When the (110) surface of tetragonal magnesium iridium gallium boride (Mg$_2$Ir$_5$GaB$_2$) (space group P4/mbm) (top layer a half layer of Ga, then MgIr$_2$) is calculated with r2SCAN, the isotropic surface stress f (tensile positive) is 2.7 N/m.